- parallel bilayer of CdI2-type ZnBr2 on SnS2 in AbC CaB stacking, atomic planes listed from the bottom, A/B/C for anions, layers strained to share one in-plane unit cell: optB86b-vdW (remark: not checked against measurements; sensitive to the choice of valence shells) interlayer sliding energy measured from the AbC AbC registry 65.91 meV per unit cell, interlayer spacing d (between the facing atomic planes) 3.736 Å
- wurtzite AlN (P63mc), Sc on Al's site next to a vacancy of N, charge +2, spin 1/2, about Cs symmetry, nucleus: Al with 3 N at 1.82 to 1.84 Å, 3.25 Å from the atom with the most spin, mean of 2 alike: DFT-HSE06 (remark: the isotropic part lacks core polarization) ²⁷Al isotropic hyperfine coupling constant 44.7 MHz, ²⁷Al dipolar hyperfine coupling b (A_∥ = a_iso + 2b) 12.7 MHz
- SiH(CH3)3_ad on the molybdenum (110) facet already bearing Cp ligands at a surface density of 2.3 nm⁻², slab cell with a surface area of 1.75 nm²: rev-vdW-DF2 (remark: this method missed its lab check on clean surfaces; an adsorbed state may be short-lived) E_ad (negative = bound) -0.69 eV
- P-site vacancy close to the Al2O3/InP(001) interface (In-terminated substrate), InP side of interface 1 (upper cation-terminated (001) face, against Al2O3), 2.0 Å deep, coordinated by 4 In: TASK (remark: one site in one model; shallow levels aren't counted; includes a wider rearrangement of the stack; a charge may be bound only by the small cell) stable charge state q at E_F = E_V (InP) 1 e, q(E_F = E_CBM), InP -1 e
- cubic yttrium oxide (Ia-3), Cu on the Y site, on Y bonded to 6 O at 2.28 Å on average, magnetization 1 μB per cell at charge -1 and 0 μB per cell at charge -2: DD-r2SCAN (remark: it has rearranged away from the named sites; the host also self-traps holes; such values missed their lab check) classical (Franck-Condon) emission energy for radiative hole capture at charge -2 2.79 eV, vertical excitation energy from the VBM to the defect level, initial charge state -1 6.13 eV
- short-circuited TiN(111)/Hf0.5Zr0.5O2(001)/TiN(111) capacitor with a polar Pca2_1 film and N-terminated electrodes, cation-ordered monodomain film of 6 cation layers, rocksalt TiN electrodes strained to the film lattice, sharp interfaces, P relative to cubic fluorite: r2SCAN+rVV10 (remark: not checked against measurements; rough, as the film has no bulk-like middle; an electrode reconstructed) P_⊥ (E = 0, mid-film structure, vs. cubic fluorite) 71.0 μC cm⁻², perpendicular strain ε_⊥ at the centre of the film, measured from bulk with the same in-plane lattice -1.8 %
- SiH3N(CH3)2 adsorbed on Ru/Si-terminated CsCl-type RuSi(110) precovered with 7.2 Cl per nm², 0.97 nm² cell: r2SCAN+rVV10//rev-vdW-DF2 (remark: the same calculation in rev-vdW-DF2 missed its lab check on clean surfaces; the surface itself rearranges; the layer rearranges into a higher form than its reference, and a lower one may exist; it may split as it lands) change in adsorption energy relative to the clean surface (positive = weaker binding) 1.00 eV
- 6-cation-layer (10-11) free-standing slab of La2O3 in the hexagonal P-3m1 phase, indices based on a 3.9 × 3.9 × 6.1 Å unit cell, 2×1 supercell, coverage of 3 HF per 55 Å² on each side: r2SCAN+rVV10 (remark: not checked against measurements) mean cation–OH bond distance for 4-fold coordinated OH at the surface 2.65 Å, average net charge from Bader analysis of surface OH attached to 4 metal centers -0.78 e
- ZB indium phosphide, S on the P site next to the P vacancy, charge +1, spin 1/2, about C1 symmetry, nucleus: In with 2 P at 2.63 to 2.71 Å and 2 In at 3.22 to 3.23 Å, 3.22 Å from the atom with the most spin: DFT-HSE06 (remark: this charge is never the stable one) atomic spin population (Voronoi partitioning) 0.155 electrons, s-projected spin magnetization within the atom's PAW sphere -0.007 electrons, p-projected spin magnetization within the atom's PAW sphere 0.105 electrons, d-orbital spin population in the atom's PAW sphere 0.016 electrons
- NbAl3 (niobium trialuminide) (I4/mmm), vacancy-mediated Al self-diffusion, diffusion of a constituent element: optB86b-vdW on r2SCAN geometries (remark: not checked against measurements; activation energies built on it missed their lab check) migration barrier within the (001) plane 0.84 eV, E_m (3D), upper bound 1.13 eV
- amorphous Ga-Zn oxide (Ga:Zn = 1:2), Zn atom (bonded to 4 O at 1.89 to 2.05 Å), defect-free, quenched sample 5: LAK on r2SCAN geometries (remark: such values missed their lab check; a learned potential made the glass) ⁶⁷Zn quadrupolar coupling constant C_Q -22.2 MHz
- dried amorphous SiO2, with strained, exposed Si and 1.4 free OH per nm², reaction O-H* + InMe3 → O-InMe2* + CH4 (first ligand exchange), A_cell = 1.45 nm²: transition-state theory on HSE06-D3(BJ)//r2SCAN+rVV10 (remark: r2SCAN+rVV10 missed its lab check on barriers; may bind too strongly, as part of the slab is held; one patch of a glass that a learned potential made) log10 k for the surface reaction of the adsorbed reactant (k in s⁻¹, 100 °C) 6.2, log10 k for the surface reaction of the adsorbed reactant (k in s⁻¹, 200 °C) 7.4, log10 k for the surface reaction of the adsorbed reactant (k in s⁻¹, 300 °C) 8.2, log10 k for the surface reaction of the adsorbed reactant (k in s⁻¹, 400 °C) 8.8
- Hf(HN(CH3)2)(N(CH3)2)CpN adsorbed on Hf/N-terminated HfN(100): r2SCAN+rVV10//rev-vdW-DF2 (remark: the same calculation in rev-vdW-DF2 missed its lab check; some starts fell apart, so it may be short-lived) reaction energy to form it from solid hafnium and gaseous CH4, NH3 and H2 4.64 eV
- an O vacancy with 2 Y in place of 2 Hf beside it near the interface of monoclinic HfO2(001) on amorphous SiO2, 0.7 Å into the monoclinic HfO2 from interface 1: TASK (remark: one site in one model; shallow levels aren't counted) thermodynamically stable charge state at E_F = E_VBM of monoclinic HfO2 0.00 e, equilibrium charge state q for E_F at the monoclinic HfO2 CBM -2 e
- reaction Ni(tmeda)Cl2* → Ni(CH3N(CH3)CH2CHN(CH3)CH3)Cl2* + H* on Ni(111), tmeda: tetramethylethylenediamine: r2SCAN+rVV10//rev-vdW-DF2 (remark: this method puts whole depositions too far uphill; may be bound too weakly, as this method favours another spin) reaction energy for separately adsorbed reactants and products -0.71 eV
- 4H-silicon carbide, antisite C on the Si sublattice next to S on the C site, 4H polytype, charge +1, spin 1/2, on the hexagonal site of C and the quasi-cubic site of Si, about Cs symmetry, nucleus: Si with 4 C at 1.87 to 1.89 Å, 2.61 Å from the atom with the most spin, mean of 2 alike: r2SCAN on HSE06 geometries atomic spin population (Voronoi partitioning) 0.032 electrons
- (CH3)2NNH2 adsorbed on Rh(111) precovered with 1.9 (EtCp) per nm², 1.57 nm² cell: RPBE//rev-vdW-DF2 (remark: the same calculation in rev-vdW-DF2 missed its lab check on clean surfaces; the clean surface's cell may differ in width) change in adsorption energy relative to the clean surface (positive = weaker binding) 0.37 eV
- an extra Y atom in fluorosilicate glass (SiOF) with 7% F, Fermi level at mid-gap: PBEsol on r2SCAN geometries (remark: not checked against measurements; the glass is a bond-switching model) energetically favored charge state 1 e
- MgO (Fm-3m), Ti on Mg's site next to a vacancy of O, charge +1, spin 1/2, about C2v symmetry, nucleus: O with 6 Mg at 2.09 to 2.11 Å, 4.67 Å from the atom with the most spin, mean of 2 alike: DD-PBE0 on HSE06 geometries isotropic ¹⁷O HFCC 2.36 MHz, ¹⁷O anisotropic HFCC A_aniso (A∥ = A_iso + 2A_aniso) 0.20 MHz, C_Q(¹⁷O) -0.27 MHz, atomic spin population (Voronoi partitioning) -0.002 electrons
- diamond cubic Si (Fd-3m), As on Si's site next to Se on Si's site, charge 0, spin 1/2, about C3v symmetry: DFT-HSE06 (remark: probably depends on the cell's size) combined contribution of all arsenic atoms to the net spin magnetisation 0.01 electrons, combined contribution of all selenium atoms to the net spin magnetisation 0.02 electrons, combined contribution of all silicon atoms to the net spin magnetisation 0.97 electrons
- bare Ru(0001), band of the antisymmetric deformation of CH3 bonded to Ru and Si (the lower in wavenumber of 2 such; 2 modes per cell) at the reacting site after the step SiHMe3 → SiMe3* + H*, 1.0 nm² cell: r2SCAN+rVV10 (remark: such values missed their lab check in r2SCAN+rVV10; the product may have lower forms) minimum harmonic wavenumber among the band's modes 1319 cm⁻¹, harmonic vibrational frequency of the band's highest mode 1336 cm⁻¹
- monoclinic hafnium oxide (P21/c), S on the O site next to Sr on the Hf site, charge -1, spin 1/2, on the O site with 3 Hf at a mean 2.08 Å, about C1 symmetry, nucleus: Sr with 6 O at 2.27 to 2.47 Å and 1 S at 2.92 Å, part of the defect, 2.92 Å from the atom with the most spin: r2SCAN on HSE06 geometries (remark: this charge is never the stable one; the isotropic part lacks core polarization) a_iso(⁸⁷Sr) -7.96 MHz, axial hyperfine constant b(⁸⁷Sr) (with A∥ = a + 2b) -2.25 MHz
- a-GaZnO (Ga:Zn = 2:1), Ga atom (bonded to 4 O; 3.74 Å from the defect) at interstitial H (charge -1; as a hydroxyl; nearest metals Ga at 2.4 Å, Zn at 2.7 Å, Ga at 2.8 Å, Ga at 3.0 Å and Ga at 3.0 Å): LAK on r2SCAN geometries (remark: such values missed their lab check; a learned potential made the glass; metals trap two of the electrons) nuclear quadrupole coupling constant C_Q of ⁷¹Ga 17.7 MHz
- near-interfacial C DB (three back bonds to Si) with added H in model 2 of a stack of SiO2 on {0001}-oriented 4H-SiC, depth 0.9 Å in the 4H-SiC, SiO2 on C-face (000-1), interface 2: DFT-r2SCAN (remark: one site in one model; a lower structure may be missing; the same calculation in HSE06 missed its lab check) energy gained by moving H from an interstitial site 7.2 Å into 4H-SiC to the bound site, E_F at the valence-band edge of 4H-SiC 3.12 eV, H binding energy, interstitial reference 7.2 Å into the 4H-SiC (positive = bound), E_F at the 4H-SiC midgap 4.42 eV, E_b (positive = bound) vs. H_i at 7.2 Å depth in 4H-SiC, E_F = E_CBM of 4H-SiC 2.21 eV
- MoBr4 adsorbed on Si-terminated Mo3Si(110) precovered with 7.4 CH3 per nm², 1.35 nm² cell: rev-vdW-DF2 (remark: this method missed its lab check on clean surfaces; the layer has a lower arrangement that the search missed) E_ad (negative = bound) -0.45 eV
- AlAs (F-43m) with S replacing 3.12% of the As atoms (6.8×10²⁰ cm⁻³), neutral dopants in a periodic supercell, undoped r2SCAN lattice parameters: DFT-r2SCAN (remark: not checked against measurements) mean linear strain ε_lin if the fixed-cell constraint were released -0.185 %, Δa/a per unit doping concentration -2.71 Å3, calculated change in E_g due only to the lattice strain from the dopants -0.008 eV
- interstitial H near the interface of Al2O3 on In-terminated InAs(001), 7.1 Å into the InAs from interface 1, the upper cation-terminated (001) face of InAs against Al2O3, bonded to 1 As at charge +1, bonded to 1 In at charge -1: TASK (remark: one site in one model; shallow levels aren't counted) charge state stable throughout the band gap of InAs 1 e
- N vacancy in the near-interface region of SiO2 on polar-face Al0.25Ga0.75N, 3.9 Å into the Al0.25Ga0.75N from interface 1, the metal face, (0001), of Al0.25Ga0.75N against SiO2, total charge +1, reaction: the N vacancy + H2 → 2 H on its cations: DFT-HSE06 (remark: one path at one site in one model; the H2 is bound to the site; an end point may not be fully relaxed; the climb out of an intermediate well exceeds this barrier; more than one step, with one saddle converged; not checked against measurements) activation barrier in the forward direction 0.03 eV
- Cu_Al at the Al3Sc(111)//Ti(0001) CSL interface, areal solute density 1/0.87 nm⁻², commensurate 1:4 surface cells, θ = 0°, ε(Ti) = -1.6%, -1.6%: DFT-r2SCAN (remark: not checked against measurements; an idealized interface, with no sites tried inside the Ti) min E_seg vs. substitutional solute in bulk Al3Sc (E_seg < 0: segregation favored) 0.25 eV
- V_O–2H complex near the interface of a-HfO2 on a-InGaZnO4, a-InGaZnO4 side of interface 2, d = 2.0 Å: DFT-HSE06 (remark: one site in one model; shallow levels aren't counted; the passivant doesn't stay bonded at the defect) thermodynamically stable charge state for all Fermi levels in the gap of amorphous InGaZnO4 4 e
- single Ge atom adsorbed on clean NiAl(110): rev-vdW-DF2 (remark: the same calculation in r2SCAN+rVV10 missed its lab check on barriers) minimum activation energy for surface diffusion by hopping 0.340 eV, hopping barrier in the direction with the second-lowest diffusion barrier 0.545 eV
- Cu2Al3 (P-3m1), suspended (10-10)-oriented film, 0.78 nm in thickness,, 7 atomic planes, top and bottom surfaces terminated by aluminum: RPBE on rescaled r2SCAN geometries (remark: not checked against measurements) formation energy per atom relative to the bulk compound at 0 K (chemical potential of excess atoms taken from aluminum metal) 0.277 eV per atom, nominal-area surface energy γ (0 K, excess atoms at the chemical potential of bulk Al metal) 1.15 J m⁻²